[HSE06] orthorhombic AuPdSn2Sr (space group Cmme), Sb on the Sn site (4-fold site), 1/12 substitution: density of states N(E) averaged over approximately EF ± 0.4 eV = 0.355 states/eV per atom